Computed values

Within r2SCAN meta-GGA, Cu3Ir2 in R-3m is found to have a formation energy of 0.07 eV atom⁻¹. Ca3In3NiSn2 in P-62m was studied in r2SCAN meta-GGA, where its CIELAB lightness equals 80, its CIELAB red-green coordinate a* equals 3, its b* (CIELAB color) equals 5 and its C* (CIELAB color) equals 6. Within HSE06 hybrid DFT, AsBiHg in P3m1 is found to have a computed band gap with SOC of 0.00 eV. F5Ta in C2/m was studied in r2SCAN+rVV10, where its bulk modulus B_0 equals 20 GPa. Within r2SCAN+rVV10, HgCd2SeS2 in Cmc21 is found to have a stiffness matrix element C11 of 79.8 GPa, a stiffness matrix element C12 of 52.3 GPa, a stiffness matrix element C13 of 44.6 GPa, a stiffness matrix element C22 of 79.5 GPa, a stiffness matrix element C23 of 44.6 GPa and a stiffness matrix element C33 of 91.6 GPa. Ba2MnO4 in I4/mmm was studied in r2SCAN+U, where its effective mass of electrons in the (001) plane equals 0.29 mₑ. ordered Mg2.5Zn0.5Ga2 in P4/mmm was studied in r2SCAN meta-GGA, where its resistivity–mean free path product along the worst axis equals 8.38 ×10⁻¹⁶ Ω m². Within r2SCAN meta-GGA, CsBiGeO4 in P21/m is found to have a mean net atomic charge of Cs from Bader analysis of 0.89 e, a mean net atomic charge of Bi from Bader analysis of 1.92 e, a mean net atomic charge of Ge from Bader analysis of 2.38 e and a mean net atomic charge of O from Bader analysis of -1.30 e.